## MgCd₂HgTe₄ (magnesium cadmium mercury telluride) [Pm], at 6 GPa
r²SCAN results
volume: 30.4 Å³ per atom

## RbBeP [P-6m2]
HSE results
computed minimum direct energy gap: 1.745 eV
hole conductivity effective mass (directional harmonic mean): 0.438 m_0
arithmetic mean of the Voigt and Reuss shear moduli: 34.51 GPa
VRH Young's modulus: 82.95 GPa
elastic stiffness c11: 128.4 GPa
elastic stiffness c12: 29.38 GPa

## BaSrCa₂S₈ (barium strontium calcium sulfide) [P2]
r²SCAN results
hole conductivity effective mass (directional harmonic mean): 0.679 m_0
max. Γ phonon freq. (computed cell): 467.7 cm^-1
mixing energy relative to SrCaS₄ and BaCaS₄ in the P2/c structure: 3.910 meV/atom

## As₂Ga₅P₂Sb [R3m], at 3 GPa
GGA-PBEsol results
remark: without LO-TO splitting
ω_max(Γ): 375 cm^-1

## FeGaGe (iron gallium germanide) [P4/nmm]
GGA-PBEsol results
volume: 14.0 Å³ per atom

## AsMgPPb [I2₁2₁2₁]
PET-MAD-S 1.6 (machine-learned potential) results
remark: without LO-TO splitting
ω_max(Γ): 340 cm^-1

## In₂GaAl₂P₅ (indium gallium aluminum phosphide) [I4̄m2]
GGA-PBEsol results
softest optical mode frequency at q = 0 (negative if unstable): 58.19 cm^-1
average ε∞: 9.807
Tr(κL)/3 at 300 K: 28.17 W/(m·K)
in-plane (⊥ c) lattice thermal conductivity at 300 K: 33.98 W/(m·K)
average lattice thermal conductivity of the isotopically pure crystal at 300 K: 28.45 W/(m·K)
mean long-wavelength refractive index: 3.132

## Au₃NbS₃Te [R3m]
DFT-LDA results
CBM effective mass: 0.28 m_0